Calculated properties

| Compound | Case | Theory | Remark | Result |
|---|---|---|---|---|
| the reaction HCHO* → HCO* + H* on Rh(111) precovered with 1.9 (MeCp) per nm² | 1.57 nm² cell | optB88-vdW//rev-vdW-DF2 | the same calculation in rev-vdW-DF2 missed its lab check on clean surfaces' barriers; any barrier to entering the layer is left out | E_TS − E(gas-phase reactant) -0.95 eV |
| the reaction Si2H6* → 2 SiH3* on Si-terminated NiSi2(111) precovered with 15.6 Si per nm² | 1.15 nm² cell | RPBE//rev-vdW-DF2 | - | E_TS − E(gas-phase reactant) 1.56 eV; transition-state destabilisation relative to the clean surface, both energies referenced to the gas (positive = less stable) 0.29 eV |
| elementary step SiCl4* → SiCl3* + Cl* on CoSi2(111) (Si termination) with acac pre-adsorbed at 3.4 per nm² | 1.49 nm² cell, acac: acetylacetonate | rev-vdW-DF2 | this method missed its lab check on clean surfaces' barriers; the layer has a lower arrangement that the search missed; the barrier may be too high, as the path starts above the reactants' lowest state; the surface itself rearranges; counts from the reactant's rearranged layer; the top may be too high, as its layer is in a higher form than the reactant's; the barrier may be too low, as DFT didn't follow the whole path | E_TS − E(gas-phase reactant) 0.79 eV |
| elementary step SiH(CH3)3* → Si(CH3)3* + H* on I-covered Mo(110) with 5.3 preadsorbed I atoms per nm² | 1.12 nm² surface supercell | rev-vdW-DF2 | this method missed its lab check on clean surfaces' barriers; any barrier to entering the layer is left out | E_TS − E(gas-phase reactant) 0.26 eV |
| Al(CH3CH(CH2)CH3)3(ads) → Al(CH3CH(CH2)CH3)2(ads) + CH3CH(CH2)CH3(ads) on NiAl(110) (Al/Ni termination) precovered with 1.8 PF3 per nm² | 1.64 nm² surface supercell | r²SCAN+rVV10//rev-vdW-DF2 | the same calculation in rev-vdW-DF2 missed its lab check on clean surfaces' barriers; the saddle has no imaginary mode on a rigid slab | E_TS − E(gas-phase reactant) -1.45 eV |
| cleavage of AlH(CH3)2* into Al(CH3)2* + H* on an Al3Ta(110) slab terminated by Al and pre-covered by 8.6 CH3 per nm² | 1.4 nm² surface supercell | rev-vdW-DF2 | this method missed its lab check on clean surfaces' barriers; the layer has a lower arrangement that the search missed; the layer rearranges into a higher form than its reference, and a lower one may exist | E_TS − E(gas-phase reactant) 0.94 eV |
| SiH4(a) → SiH3(a) + H(a) on Si-terminated Mo3Si(110) predosed to a coverage of 17.7 F atoms/nm² | 1.35 nm² surface supercell | optB88-vdW//rev-vdW-DF2 | the same calculation in rev-vdW-DF2 missed its lab check on clean surfaces' barriers; the barrier may be too high, as the path starts above the reactants' lowest state; the surface itself rearranges; the layer rearranges into a higher form than its reference, and a lower one may exist | E_TS − E(gas-phase reactant) 2.00 eV |
| CH3CH2I* → CH2CH2I* + H* on Ru(0001) precovered with 2.9 tmm nm⁻² | 1.02 nm² cell, tmm: trimethylenemethane | RPBE//rev-vdW-DF2 | further bonds break past the saddle | E_TS − E(gas-phase reactant) 2.48 eV |
| dissociation of adsorbed Al(CH3)2Cl into adsorbed Al(CH3)Cl and CH3 on the Al/Sc-terminated Al3Sc(111) surface bearing 7.7 Br atoms per nm² | 1.16 nm² surface supercell | RPBE//rev-vdW-DF2 | - | E_TS − E(gas-phase reactant) 3.12 eV |
| the reaction MoH2Cp2* → MoH2(Cp)* + (Cp)* on Si-terminated tetragonal MoSi2(112) precovered with 19.4 Mo per nm² | 1.65 nm² cell | RPBE//rev-vdW-DF2 | the surface itself rearranges; DFT didn't follow the whole path | E_TS − E(gas-phase reactant) -1.59 eV |
| reaction Ir(C2H4)2(acac)* → Ir(C2H4)(acac)* + C2H4* on Ir(211) precovered with 7.7 NH per nm² | 1.82 nm² cell, acac: acetylacetonate | rev-vdW-DF2 | this method missed its lab check on clean surfaces' barriers; the barrier may be far too high, as the path may not begin at the reactant's lowest pose; any barrier to entering the layer is left out | E_TS − E(gas-phase reactant) -0.75 eV |
| AlI3* dissociation to AlI2* and I* on the Al/Co-terminated CoAl(110) surface at a preadsorbed Cl coverage of 6.6 nm⁻² | 0.91 nm² surface supercell | RPBE//rev-vdW-DF2 | the saddle has no imaginary mode on a rigid slab; the layer rearranges into a higher form than its reference, and a lower one may exist; any barrier to entering the layer is left out | E_TS − E(gas-phase reactant) 1.10 eV |
| step SiHCl3* → SiCl3* + H* on O-precovered CsCl-type RuSi(110) (Ru/Si termination, 12.3 O nm⁻²) | 0.97 nm² surface supercell | r²SCAN+rVV10//rev-vdW-DF2 | the same calculation in rev-vdW-DF2 missed its lab check on clean surfaces' barriers; the layer has a lower arrangement that the search missed; the barrier may be too high, as the path starts above the reactants' lowest state; the surface itself rearranges; counts from the reactant's rearranged layer; the top may be too high, as its layer is in a higher form than the reactant's; the search may have missed a lower arrangement of the layer; may include a further rebuilding of the surface | E_TS − E(gas-phase reactant) 1.06 eV |
| IrCl(CO)3* → IrCl(CO)2* + CO* step on a mixed Al/Ir-terminated IrAl(110) slab carrying 2.0 co-adsorbed CH3CH(CH2)CH3 per nm² | 1.02 nm² surface supercell | rev-vdW-DF2 | this method missed its lab check on clean surfaces' barriers; further bonds break past the saddle | E_TS − E(gas-phase reactant) -3.15 eV |
| the reaction RuCl4* → RuCl3* + Cl* on Al-terminated RuAl(100) precovered with 14.9 Al per nm² | 1.07 nm² cell | optB88-vdW//rev-vdW-DF2 | the same calculation in rev-vdW-DF2 missed its lab check on clean surfaces' barriers; the saddle has no imaginary mode on a rigid slab; the layer is metastable; the saddle is mainly another motion than the bond's breaking | E_TS − E(gas-phase reactant) -5.78 eV; transition-state destabilisation relative to the clean surface, both energies referenced to the gas (positive = less stable) 0.69 eV |
| reaction Ti(N(CH3)2)2Cl2* → Ti(CH3NCH2)(N(CH3)2)Cl2* + H* on Si-terminated C54-TiSi2(111) precovered with 17.6 Ti per nm² | 1.36 nm² surface supercell | r²SCAN+rVV10//rev-vdW-DF2 | the same calculation in rev-vdW-DF2 missed its lab check on clean surfaces' barriers | E_TS − E(gas-phase reactant) -4.34 eV; transition-state destabilisation relative to the clean surface, both energies referenced to the gas (positive = less stable) -3.81 eV |
| the reaction SiH2I2* → SiHI2* + H* on Si-terminated tetragonal WSi2(112) precovered with 9.6 CO per nm² | 1.24 nm² cell | optB88-vdW//rev-vdW-DF2 | the same calculation in rev-vdW-DF2 missed its lab check on clean surfaces' barriers; the layer has a lower arrangement that the search missed; the surface itself rearranges; counts from the reactant's rearranged layer; the search may have missed a lower arrangement of the layer; may include a further rebuilding of the surface; the layer is metastable; only an estimate, as no saddle converged; the top lies below the separated reactants or products | E_TS − E(gas-phase reactant) 0.62 eV |